First-principles data

## Ti2Co3Al in P4/mmm, -0.75% biaxial strain in the (001) plane
DFT (PBEsol) results
volume: 12.2 Å³/atom